triclinic Ga2 O5 Si1 (No. 2)
functional: GLLB-SC
computed difference between the direct and fundamental band gaps (GLLB-SC): 0.05 eV

CsCl-type TlI (Pm-3m)
functional: GLLB-SC
computed difference between the direct and fundamental band gaps (GLLB-SC): 0.41 eV

NaSbBr2F2 (P-1)
functional: GLLB-SC
computed difference between the direct and fundamental band gaps (GLLB-SC): 0.05 eV